Calculated properties

With r²SCAN+rVV10, we obtain for the (110) facet of Ca1 Pb1 Te2 [P4/mmm, #123] a surface formation energy of 0.4 J m⁻².